Computed values

[r²SCAN+rVV10, against HSE06's band edges] GaInCu₂Te₂Se₂ in C2, Mgᵢ: position of the defect's donor level below E_CBM = 0.38 eV, trap depth of the deepest defect level, relative to the nearest band edge = 0.38 eV
[a hydrogen-like model (on r²SCAN's band mass)] In4GeS4 in Pa-3, interstitial Al (remark: a hydrogen-like estimate): position of the defect's donor level below E_CBM = 0.02 eV
[r²SCAN, against HSE06's band edges] yttrium heptatantalate in P-6c2, Fᵢ: position of the defect's donor level below E_CBM = 2.99 eV, defect acceptor level above the valence band edge = 1.81 eV, trap depth of the deepest defect level, relative to the nearest band edge = 1.81 eV
[r²SCAN, against HSE06's band edges] ZnH2C4O4 in C2/c, Ag on Zn's site: position of the defect's donor level below E_CBM = 3.89 eV, defect acceptor level above the valence band edge = 2.58 eV, trap depth of the deepest defect level, relative to the nearest band edge = 2.11 eV, defect PL peak position = 1.87 eV, defect capture barrier E_b (classical) = 1.24 eV
[r²SCAN+rVV10, against HSE06's band edges] SnSCNF in Pnma, Alᵢ: position of the defect's donor level below E_CBM = 1.70 eV, defect acceptor level above the valence band edge = 2.30 eV, trap depth of the deepest defect level, relative to the nearest band edge = 1.72 eV
[r²SCAN, against HSE06's band edges] MgCa₃O₄ in Cmmm, Mgᵢ: position of the defect's donor level below E_CBM = 0.68 eV, trap depth of the deepest defect level, relative to the nearest band edge = 0.83 eV
[a hydrogen-like model (on r²SCAN+rVV10's band mass)] CdSb₂ in I4₁22, Cdᵢ (remark: a hydrogen-like estimate): position of the defect's donor level below E_CBM = 0.00 eV, trap depth of the deepest defect level, relative to the nearest band edge = 0.02 eV
[r²SCAN, against HSE06's band edges] GeO in P212121, interstitial Ga: position of the defect's donor level below E_CBM = 0.52 eV, defect acceptor level above the valence band edge = 1.12 eV, trap depth of the deepest defect level, relative to the nearest band edge = 0.52 eV
[r²SCAN, against HSE06's band edges] SnBe₂GeP₄ in I-4, Mn(Ge): position of the defect's donor level below E_CBM = 1.47 eV, defect acceptor level above the valence band edge = 0.55 eV, trap depth of the deepest defect level, relative to the nearest band edge = 0.55 eV
[r²SCAN, against HSE06's band edges] Ag₂S₃ in Fdd2, Sb(S): position of the defect's donor level below E_CBM = 1.76 eV, defect acceptor level above the valence band edge = 0.77 eV, trap depth of the deepest defect level, relative to the nearest band edge = 0.77 eV, defect PL peak position = 0.98 eV, defect capture barrier E_b (classical) = 1.14 eV
[r²SCAN, against HSE06's band edges] MoIn₆O₁₂ in R-3, Pt(In): position of the defect's donor level below E_CBM = 1.46 eV, defect acceptor level above the valence band edge = 3.00 eV, trap depth of the deepest defect level, relative to the nearest band edge = 1.56 eV
[r²SCAN, against HSE06's band edges] BeLi₂Cl₄ in Pnma, Hᵢ: position of the defect's donor level below E_CBM = 4.20 eV, trap depth of the deepest defect level, relative to the nearest band edge = 3.62 eV, defect acceptor level above the valence band edge = 3.62 eV, E_f(H_i⁺, E_F = E_VBM) = -1.15 eV
[r²SCAN+rVV10, against HSE06's band edges] Zn₂CdSe₃ in Cc, Ge(Se): position of the defect's donor level below E_CBM = 1.52 eV
[a hydrogen-like model (on r²SCAN's band mass)] rocksalt baria in Fm-3m, Mgᵢ (remark: a hydrogen-like estimate): position of the defect's donor level below E_CBM = 0.00 eV, trap depth of the deepest defect level, relative to the nearest band edge = 0.01 eV
[r²SCAN, against HSE06's band edges] LaP₇ in P2₁/c, Cr(P): position of the defect's donor level below E_CBM = 0.87 eV, defect acceptor level above the valence band edge = 1.27 eV, trap depth of the deepest defect level, relative to the nearest band edge = 0.57 eV, defect PL peak position = 0.50 eV, defect capture barrier E_b (classical) = 0.17 eV
[r²SCAN, against HSE06's band edges] Cu₃Sm₃Sb₄ in I-43d, Pᵢ (remark: 4f levels left out): position of the defect's donor level below E_CBM = 0.11 eV, defect acceptor level above the valence band edge = 0.44 eV, trap depth of the deepest defect level, relative to the nearest band edge = 0.11 eV